Simulation summary

Ag1 Cr1 S1 Te1 (Cm) by LDA -> largest single-site spin moment (m$_{max}$) 2.580 Bohr magnetons
beta-GaAlO3 (C2/m), (100) surface, 11.8 Å film by PBE0@PBE -> CBM depth below vacuum 3.09 eV
C1 Hf3 N2(110) (I4/mmm), t$_{film}$ = 6.9 Å by rev-vdW-DF2 -> density of states within about 0.2 eV of the Fermi energy 0.229 states/eV per atom
C1 Nb1(10$\bar{1}$0) (P6$_3$/mmc), t$_{film}$ = 10.8 Å by r²SCAN -> density of states within about 0.2 eV of the Fermi energy 0.448 states/eV per atom
Ga1 Gd1 Mg1(10$\bar{1}$0) (P$\bar{6}$2m), t$_{film}$ = 18.8 Å by GGA-PBEsol -> average nearest-neighbor distance ⟨d$_{NN}$⟩ 2.873 Å, geometric slab thickness excluding atomic radii 17.60 Å, minimum distance between any two atoms 2.763 Å
chalcopyrite CuTlSe$_2$(110), t$_{film}$ = 6.2 Å by PBE+D3(BJ) -> ionization potential 4.94 eV
Ga1 In1 S2 (R3m), two-dimensional (2D) nanosheet, thickness of 2 layers by revPBE+D3(BJ) (remark: doubtful) -> CBM depth below vacuum 4.66 eV
Ge1 Ni1 Pt3 Si3 (Pm), Ga substitutional on Si (GaSi) (next to 2 Ge, 1 Ni and 5 Pt), site fraction 1/12 by PET-OMAD-S (machine-learned potential) -> substitutional energy -0.07 eV
IrSi (P213), (001) surface, 7.1 Å film by GGA-PBEsol -> average nearest-neighbor distance ⟨d$_{NN}$⟩ 2.418 Å, geometric slab thickness excluding atomic radii 5.338 Å, minimum distance between any two atoms 2.375 Å
MoSn2S6 (R-3), sheet, 1 layer by LDA (remark: doubtful: the cells may differ in a second way, such as a distortion that only some of them made, so their differences needn't come from the stated change) -> cleavage energy 0.26 J/m2
Au1 Cu1 Sn1(001) (I4/mmm), t$_{film}$ = 6.4 Å by SevenNet-l3i5 (machine-learned potential) -> surface formation energy 0.46 J/m2
Au1 Zr2(101) (I4/mmm), t$_{film}$ = 12.6 Å by GGA-PBEsol -> average nearest-neighbor distance ⟨d$_{NN}$⟩ 2.930 Å, geometric slab thickness excluding atomic radii 11.14 Å, minimum distance between any two atoms 2.896 Å
Ge3SSeTe (Cm), neutral Ge-on-Se antisite, 24-atom cell by GGA-PBE -> calculated largest energy gap near the Fermi level 0.207 eV, calculated occupied-unoccupied gap 0.000 eV
Al2 C1 S1 (R3m) by PET-OMAD-S (machine-learned potential) -> C$_{44}$ 47.02 GPa
SnSiO4 (I41/amd) by HSE06@PBE -> calculated direct band gap 3.721 eV
HfZr2S6 (P-3m1), (11-20) surface, 4.7 Å film by LDA -> workfunction 5.21 eV